The reaction O-SiHCl2* + H2O → O-SiCl2(OH)* + H2 (co-reactant's ligand exchange; following O-H* + SiHCl3 → O-SiHCl2* + HCl; the grafted Si is bonded to one O of the surface) on hydroxylated α-cristobalite SiO₂(101) (single silanols, 4.9 OH/nm²) (simulation cell of area 1.63 nm²) was studied in transition-state theory on HSE06-D3(BJ)//r²SCAN+rVV10 (remark: r2SCAN+rVV10 missed its lab check on barriers), where its lg(k/s⁻¹) for passage over the barrier from the adsorbed state at 300 °C equals 0.0 and its lg(k/s⁻¹) for passage over the barrier from the adsorbed state at 400 °C equals 1.6.

Within transition-state theory on RPBE//r²SCAN+rVV10, the etch step (*Ge)GeF3 → *GeF + GeF2(g) (GeF2 leaving) on hydrogen-terminated germanium (111) with one Ge-H bond per top-layer atom (in-plane cell area of 1.25 nm²) (remark: r2SCAN+rVV10 missed its lab check on barriers) is found to have a lg(k/s⁻¹) for surmounting the energy barrier at 25 °C of -3.6, a lg(k/s⁻¹) for surmounting the energy barrier at 250 °C of 3.5 and a lg(k/s⁻¹) for surmounting the energy barrier at 600 °C of 7.3.

The reaction H* + H* → H2(g) (recombinative desorption) at neighbouring atoms of two dimers in one row (Ge-H and Ge-H) on otherwise clean Ge(001)-2x1, the first atom's dimer partner being one Ga atom (surface supercell of 2.56 nm²) was studied in transition-state theory on HSE06-D3(BJ)//r²SCAN+rVV10 (remark: r2SCAN+rVV10 missed its lab check on barriers), where its decadic logarithm of the kinetic constant for passing over the barrier, k in s⁻¹, at 300 °C equals -0.8, its decadic logarithm of the kinetic constant for passing over the barrier, k in s⁻¹, at 400 °C equals 1.3 and its decadic logarithm of the kinetic constant for passing over the barrier, k in s⁻¹, at 500 °C equals 2.8.

Within transition-state theory on r²SCAN+rVV10, the reaction N-Zr(NH2)2(NMe2)* + NH3 → N-Zr(NH2)3* + HNMe2 (co-reactant's ligand exchange; following N-H* + Zr(NMe2)4 → N-Zr(NMe2)3* + HNMe2 and then N-Zr(NMe2)3* + NH3 → N-Zr(NH2)(NMe2)2* + HNMe2 and then N-Zr(NH2)(NMe2)2* + NH3 → N-Zr(NH2)2(NMe2)* + HNMe2; the grafted Zr is bonded to one N, one NH and one NH2 of the surface) on β-Si3N4(0001) with 6.0 NH2 and 6.0 NH per nm² (1.50 nm² cell) (remark: this method missed its lab check on barriers; the products lie above the transition state) is found to have a lg(k/s⁻¹) for passage over the barrier from the adsorbed state at 300 °C of 6.6 and a lg(k/s⁻¹) for passage over the barrier from the adsorbed state at 400 °C of 7.5.

The reaction SiHCl3(g) → SiHCl2* + Cl* (dissociative adsorption) at two top atoms that face each other across a trough (bare Si and bare Si) on Si(110) surface with its remaining dangling bonds terminated by H (surface supercell of 1.25 nm²) was studied in transition-state theory on HSE06-D3(BJ)//r²SCAN+rVV10 (remark: r2SCAN+rVV10 missed its lab check on barriers), where its common logarithm of the rate constant in s⁻¹ for the adsorbed reactant to cross the barrier at 800 °C equals 10.7 and its common logarithm of the rate constant in s⁻¹ for the adsorbed reactant to cross the barrier at 1000 °C equals 10.9.